r2SCAN meta-GGA run on amorphous phase of In-Ga-Zn-O with 2:3:1 cation stoichiometry, In atom (bonded to 4 O; to 5 O without the defect; 2.56 Å from the defect) at interstitial H (charge -1; as H on metal; nearest metals Zn at 1.6 Å, Zn at 1.8 Å, In at 2.6 Å, Ga at 3.1 Å and Ga at 3.4 Å) (remark: such values missed their lab check, which had only other elements; a learned potential made the glass; usually not the lowest form at this charge; includes a lasting rearrangement of the glass) finished: ¹¹⁵In quadrupolar coupling constant C_Q = 361 MHz, electric field gradient asymmetry parameter = 0.48
DFT (PBEsol) run on C diffusion along the Σ11 (113)[1-10] symmetric tilt grain boundary in bcc Mo (remark: the same calculation in r2SCAN missed its lab check) finished: energy change on segregation from the lowest-energy site in bulk Mo (negative if energetically favourable) = -3.05 eV
ωB97X-D3(BJ) run on vapor-phase protonolysis of Rh(Me-amd)(CO)2 with HCl, releasing N,N'-dimethylacetamidine (HMe-amd) and leaving RhCl(CO)2, HMe-amd: N,N'-dimethylacetamidine, Me-amd: N,N'-dimethylacetamidinate finished: molar reaction entropy ΔrS at T = 298 K and p = 1 bar = 50.5 J/(mol K)
r2SCAN with HSE06 band edges run on In1 N1, Fe interstitial, with the chemical potential of iron at -0.11 eV with respect to the elemental reference phase (remark: an unsure finite-size correction; a lower state may be missing; not checked against measurements) finished: formation energy at the VBM for charge state +3 = -0.12 eV, formation energy at the VBM for charge state +2 = -0.01 eV, formation energy ΔEf with the Fermi level at the center of the bandgap = 0.67 eV
r2SCAN meta-GGA run on TiSi2 (Cmcm), Sn migration by the vacancy mechanism, on Si's site, paired with a vacancy of Si, axes a < c < b (remark: this method missed its lab check) finished: extrinsic diffusion activation energy (fixed vacancy concentration) = 0.62 eV
DD-r2SCAN run on hexagonal La2O3 (P-3m1), Sb at the La position, N↑ − N↓ equivalent to 0 μB at q = 0 and 1 μB at q = -1 (remark: one charge is never the lowest (negative U); such values missed their lab check) finished: relaxation energy in charge state 0, from the equilibrium geometry of charge state -1 = 2.13 eV, Huang–Rhys factor in charge state 0, starting from the geometry of charge state -1 = 72, energy of the effective phonon mode at charge 0, 1D configuration coordinate for the 0/-1 transition = 27 meV, energy of the effective phonon mode at charge -1, 1D configuration coordinate for the 0/-1 transition = 19 meV
HSE06 on r2SCAN geometries run on a-GaZnO (Ga:Zn = 2:1), Ga atom (neighbours O at 1.88, 1.93 and 1.97 Å; H at 1.84 Å; nearest metal Ga at 2.93 Å; 1.84 Å from the defect) with the most spin in its sphere at an O vacancy with one H 3.0 Å away (charge 0; as H on metal; the missing O was bonded to 2 Ga and 2 Zn; the metals nearest to the vacant site are Ga at 1.9 Å, Zn at 2.1 Å, Ga at 2.1 Å, Zn at 3.2 Å and Ga at 3.2 Å) (remark: a learned potential made the glass; this form is never the stable one in HSE06) finished: s contribution to the local spin moment in the PAW sphere = 0.124 electrons, α minus β p-electron population in the atom's PAW sphere = 0.107 electrons, d-orbital spin population in the atom's PAW sphere = 0.006 electrons
HSE06 on r2SCAN geometries run on H_O-doped TiO2 anatase (I41/amd) at 3.12% O-site occupancy (1.8×10^21 cm^-3), regularly spaced neutral dopants, constrained to the pristine r2SCAN cell, no SO coupling (remark: this method missed its lab check) finished: m*_opt (undoped host, rigid bands, same electron concentration) = 1.01 mₑ, unscreened ħω_p (undoped host, rigid bands, same electron concentration) = 1.58 eV
LAK on r2SCAN geometries run on Sb-site-doped GaSb (F-43m) with 5.5×10²⁰ Ge atoms per cm³ (3.12% of that sublattice), ordered doping with neutral centers, lattice parameters constrained to undoped r2SCAN+rVV10 values, excluding spin-orbit coupling (remark: not checked against measurements) finished: dopant scattering strength for holes 0.30 eV from the band edge at scattering vector 0.52 Å⁻¹, as rms matrix element times cell volume = 31 eV Å³
ωB97X-D3(BJ) run on gas-phase protolysis Cu(iPr-amd) + (CH3)3CNH2 → Cu((CH3)3CNH) + HiPr-amd, HiPr-amd: N,N'-diisopropylacetamidine, iPr-amd: N,N'-diisopropylacetamidinate finished: molar reaction entropy ΔrS at T = 298 K and p = 1 bar = 18.2 J/(mol K), zero-point energy correction to the reaction enthalpy = 0.2 kJ mol⁻¹
PBEsol ΔSCF on r2SCAN+rVV10 geometries run on pristine Cu(111), Si atom (bonded to O and 3 C) of intact adsorbed SiMe3(OH), adsorbed at a surface density of 1.14 × 10¹⁴ per cm² (remark: its lab check passed, but had no case like this; the hole is probably overscreened in this small cell) finished: Si 2p3/2 binding energy (referenced to the Fermi level, calibrated to one measured line) = 101.19 eV
TASK on r2SCAN geometries run on In2O3 (Ia-3) doped on In sites at an atomic ratio Ce/(Ce + In) = 6.25% (1.9×10²¹ cm⁻³), periodic neutral impurity centers of point group 2, first coordination shell of 6 O, pristine r2SCAN lattice vectors, non-SOC calculation (remark: not checked against measurements; another form is close in energy, and other methods may prefer it; dopant states pin the Fermi level, so the carrier count is an estimate) finished: ΔE on doping, lowest split VBM level (minority spin) = -0.168 eV, minority-spin spectral weight of the lowest level of the split valence band edge = 17 %, ΔE on doping, 2nd-lowest split VBM level (minority spin) = -0.051 eV, spectral weight of the second-lowest VBM-derived level (minority spin) = 76 %
r2SCAN-D4//ωB97X-D3(BJ) run on protonolysis reaction Ta(CH3O)(CH3)3Cl(g) + CH3OH(g) → Ta(CH3O)2(CH3)3(g) + HCl(g) (remark: the same calculation in ωB97M-V missed its lab check on transition metals' reaction enthalpies) finished: enthalpy change of the reaction at 298 K = 2.3 kJ mol⁻¹
r2SCAN on HSE06 geometries run on corundum (Al2O3), Mo interstitial, charge +1, spin 1/2, about Ci symmetry, nucleus: Mo with 6 O at 2.12 to 2.14 Å and 2 Al at 2.26 Å, part of the defect and with the most spin finished: local spin population from Voronoi analysis = 0.760 electrons
optB86b-vdW on r2SCAN geometries run on NbB2 (P6/mmm), Ag migration by the vacancy mechanism, on Nb's site, paired with a vacancy of Nb (remark: the same calculation in r2SCAN missed its lab check; an upper bound) finished: extrinsic diffusion activation energy (fixed vacancy concentration) = 5.35 eV
rev-vdW-DF2 run on 2×1-reconstructed (100) face of silicon with one hydrogen atom chemisorbed on every dimer atom, band of the Hf-N stretch of N bonded to two C and Hf (mixed with the rock of CH3 bonded to N; symmetric N-C stretch of CH3 bonded to N; 2 modes per cell) at the reacting site after the step Si-H* + HfCp(NMe2)3 → Si-Hf(C5H5)(NMe2)2* + HNMe2, computational cell 1.2 nm² in area (remark: not checked against measurements; the product may have lower forms) finished: infrared intensity per cell for polarization perpendicular to the surface = 0.6 km/mol